With DFT (r2SCAN), we obtain for BaInP (P3m1) a V/N of 31 Å³/atom.
Calculations on ordered CaAuAs0.5P0.5 (P3m1, No. 156) with SG4 yield a V/N of 21 Å³/atom.
Calculations on InBiO4 (Cmcm, No. 63) with DFT (r2SCAN) yield a V/N of 15 Å³/atom.
With DFT (r2SCAN), we obtain for ordered In0.25Ga0.75N (Amm2, No. 38) a V/N of 12 Å³/atom.
Calculations on HfTaNb2C2 (P3m1, No. 156) with PET-OMAD-S (machine-learned potential) yield a V/N of 14 Å³/atom.
With SevenNet-0+D3(BJ) (machine-learned potential), we obtain for ordered Al2Ge0.5Si0.5O5 (Amm2, No. 38) a V/N of 10 Å³/atom.
Calculations on KRhSSe (R3m) with PET-MAD-S 1.6 (machine-learned potential) yield a V/N of 22 Å³/atom.
With HSE06+D3, we obtain for Hf2PtS6 (P-3m1) (+2% uniaxial strain along [11-20]) a V/N of 22 Å³/atom.
With PET-OMat-S (machine-learned potential), we obtain for GaAlBAs3 (P3m1, No. 156) (at 10 gigapascals) a V/N of 18 Å³/atom.
Calculations on ordered Cd0.4Zn0.6S0.2Te0.8 (R3m, No. 160) with r2SCAN+rVV10 yield a V/N of 29 Å³/atom.
With DFT (r2SCAN), we obtain for Zn2CdAl3Bi3Te3 (Cm, No. 8) a V/N of 31 Å³/atom.
With rev-vdW-DF2, we obtain for K3LaBr6 (C2/m) a V/N of 40 Å³/atom.